{"formula": "clean MgO(100) surface", "case": "surface Mg atom (bonded to 5 O, and to F of the adsorbate; 0.2 Å above the adsorbate-free surface's top heavy atom) beside reacted HF (split into F (on Mg) and H (on O)), areal coverage of 0.71 per square nanometer", "xc": "r2SCAN ΔSCF on r2SCAN+rVV10 geometries", "remark": "its lab check passed, but had no case like this; its calibration, in a metal, may not carry over; other products may be lower", "core-level Mg 2p3/2 binding energy (from the vacuum level of the adsorbate-free surface, calibrated to one measured line) [eV]": 53.75}
{"formula": "β-Si3N4(0001) surface with 6.0 NH2 and 6.0 NH groups per nm²", "case": "Mg atom (in C5H5Mg; bonded to 2 C, and to 3 N of the surface) of the adsorbed product of the step N-H* + MgCp2 → N-Mg(C5H5)* + CpH, areal coverage of 0.67 per square nanometer", "xc": "HSE06 ΔSCF on r2SCAN+rVV10 geometries", "remark": "its lab check passed, but had no case like this; its calibration, in a metal, may not carry over; the product may have lower forms", "core-level Mg 2p3/2 binding energy (from the vacuum level of the adsorbate-free surface, calibrated to one measured line) [eV]": 54.10}
{"formula": "adsorbate-free Ru(0001)", "case": "Mg atom (bonded to 2 C, and to 4 Ru of the surface) of intact adsorbed MgCp2, areal coverage of 0.99 per square nanometer", "xc": "RPBE ΔSCF on r2SCAN+rVV10 geometries", "remark": "its lab check passed, but had no case like this; partly dissociated, with a bond stretched by over 18%; its calibration, in a metal, may not carry over", "core-level Mg 2p3/2 binding energy (from the Fermi level, calibrated to one measured line) [eV]": 49.73}
{"formula": "gaseous bis(ethylcyclopentadienyl)magnesium (Mg(EtCp)2)", "case": "Mg atom (bonded to 10 C), isolated molecular species", "xc": "HSE06 ΔSCF on r2SCAN+rVV10 geometries", "remark": "its lab check passed, but lacked some of these elements; its calibration, in a metal, may not carry over", "core-level Mg 2p3/2 binding energy (from the vacuum level, calibrated to one measured line) [eV]": 56.36}
{"formula": "gaseous bis(cyclopentadienyl)magnesium (MgCp2)", "case": "Mg atom (bonded to 10 C), isolated molecular species", "xc": "RPBE ΔSCF on r2SCAN+rVV10 geometries", "remark": "its lab check passed, but lacked some of these elements; its calibration, in a metal, may not carry over", "core-level Mg 2p3/2 binding energy (from the vacuum level, calibrated to one measured line) [eV]": 56.52}
{"formula": "hydroxylated α-Al2O3(0001), with 15.3 bridging OH per nm²", "case": "Mg atom (in C5H5Mg; bonded to 5 C, and to 3 O of the surface) of the adsorbed product of the step O-H* + MgCp2 → O-Mg(C5H5)* + CpH, coverage 0.73 per nm²", "xc": "r2SCAN ΔSCF on r2SCAN+rVV10 geometries", "remark": "its lab check passed, but had no case like this; its calibration, in a metal, may not carry over; the product may have lower forms", "core-level Mg 2p3/2 binding energy (from the vacuum level of the adsorbate-free surface, calibrated to one measured line) [eV]": 53.82}
{"formula": "bare (010) surface of NiSi (space group Pnma, b < a and b < c)", "case": "Mg atom (in C5H5Mg; bonded to 5 C, and to 2 Ni of the surface) of reacted MgCp2 (split into C5H5Mg (on Ni) and C5H5 (on Ni and Si)), areal coverage of 0.89 per square nanometer", "xc": "r2SCAN ΔSCF on r2SCAN+rVV10 geometries", "remark": "its lab check passed, but had no case like this; the thin slab distorts; the surface is metastable, as it has a lower form; its calibration, in a metal, may not carry over; other products may be lower", "core-level Mg 2p3/2 binding energy (from the Fermi level, calibrated to one measured line) [eV]": 50.13}
{"formula": "adsorbate-free Cu(111)", "case": "Mg atom (bonded to 4 C, and to 4 Cu of the surface) of intact adsorbed MgCp2, areal coverage of 1.14 per square nanometer", "xc": "RPBE ΔSCF on r2SCAN+rVV10 geometries", "remark": "its lab check passed, but had no case like this; partly dissociated, with a bond stretched by over 18%; its calibration, in a metal, may not carry over; at best metastable, as a reacted form is lower", "core-level Mg 2p3/2 binding energy (from the Fermi level, calibrated to one measured line) [eV]": 50.01}
{"formula": "amorphous InGaZnO4 with 6.9 OH per nm²", "case": "Mg atom (in HMgO; bonded to O, and to 3 O of the surface) of the adsorbed product of the step O-Mg(C5H5)* + H2O → O-Mg(OH)* + CpH (earlier: MgCp2 binds at O-H and loses Cp as CpH), coverage 0.86 per nm²", "xc": "HSE06 ΔSCF on r2SCAN+rVV10 geometries", "remark": "its lab check passed, but had no case like this; one small patch, and a learned potential made the glass; the surface is metastable, as it has a lower form; its calibration, in a metal, may not carry over; the product may have lower forms", "core-level Mg 2p3/2 binding energy (from the vacuum level of the adsorbate-free surface, calibrated to one measured line) [eV]": 55.87}
{"formula": "bare Rh(111)", "case": "Mg atom (bonded to 6 C, and to 3 Rh of the surface) of intact adsorbed MgCp2, coverage 1.01 per nm²", "xc": "PBEsol ΔSCF on r2SCAN+rVV10 geometries", "remark": "its lab check passed, but had no case like this; partly dissociated, with a bond stretched by over 18%; its calibration, in a metal, may not carry over; at best metastable, as a reacted form is lower", "core-level Mg 2p3/2 binding energy (from the Fermi level, calibrated to one measured line) [eV]": 49.77}
{"formula": "gaseous bis(N,N'-diisopropylacetamidinato)magnesium (Mg(iPr-amd)2)", "case": "Mg atom (bonded to 4 N), isolated molecular species", "xc": "RPBE ΔSCF on r2SCAN+rVV10 geometries", "remark": "its lab check passed, but lacked some of these elements; its calibration, in a metal, may not carry over", "core-level Mg 2p3/2 binding energy (from the vacuum level, calibrated to one measured line) [eV]": 54.77}